| Compound | Space group | Method | Remark | Formation energy from the elements [eV per atom] |
|---|---|---|---|---|
| Sr2PbRuO6 | P4/mmm | r²SCAN | doubtful: it includes the strain energy of another functional's geometry | -1.88 |